DFT results

Within r2SCAN, Y4ScMg (P4/mmm) is found to have an interband contribution to ε2 at 3 eV of 8.8 and an interband contribution to ε2 at 5 eV of 4.4.
Within r2SCAN, orthorhombic LiLa4AgO8 (Cmmm, orthorhombic) is found to have a m*_DOS (electrons) of 3.1 m_e, an electron effective density of states (Nc) at 300 K of 1.4e+20 per cm³, an energy separation between the two lowest conduction bands of 3.63 eV, a hole effective mass of 2.2 m_e, a valence band DOS mass of 5.0 m_e and a hole effective density of states (Nv) at 300 K of 2.8e+20 per cm³.
Within r2SCAN+rVV10, orthorhombic LaGeBi (Cmcm, orthorhombic) is found to have an occupation n_5d per La atom of 2.1, a band center ε_5d − EF of occupied La states of -2.20 eV, an occupation n_4f per La atom of 0.2, a band center ε_4f − EF of occupied La states of -1.41 eV, an occupation n_4s per Ge atom of 1.4 and a band center ε_4s − EF of occupied Ge states of -8.13 eV.
Within r2SCAN, orthorhombic Ag4BrF3 (Cmmm, orthorhombic) is found to have a first-neighbor distance r(Ag–F) of 2.36 Å and a first-neighbor distance r(Ag–Br) of 2.67 Å.